[r²SCAN] amorphous oxide of In and Ga in the atomic ratio 1:1, In atom (bonded to 6 O; 3.64 Å from the defect) at interstitial H (charge -1; as H on metal; nearest metals In at 1.8 Å, Ga at 2.9 Å, Ga at 3.0 Å, Ga at 3.2 Å and Ga at 3.3 Å) (remark: such values missed their lab check, which had only other elements; a learned potential made the glass; usually not the lowest form at this charge): ¹¹⁵In C_Q = 181 MHz, EFG tensor asymmetry = 0.81